hydroxyl-terminated wurtzite ZnO(0001) with bridging OH at a surface density of 5.6 nm⁻², surface Zn atom (bonded to 4 O; 1.3 Å below the adsorbate-free surface's top heavy atom; one of 4 alike) beside intact adsorbed HfCp(NMe2)3, 0.92 nm⁻² coverage by r2SCAN ΔSCF on r2SCAN+rVV10 geometries (remark: its lab check passed, but had no case like this; the slab has an unscreened polarization field; partly dissociated, with a bond stretched by over 18%; a bond of the surface opens; less sure, as electrons probably drifted into a level that the hole pulls down) -> final-state (screening) part of the Zn 2p3/2 shift (relative to the substrate's own line) 0.19 eV